Crystal; Space group; Case; Functional; Formation energy [eV per atom]; observed
ZnTe; #186; P63mc starting geometry (form 1); SevenNet-l3i5 (machine-learned potential); -0.48; ZnTe (F-43m): formation enthalpy -28.5 kcal/mol (298 K)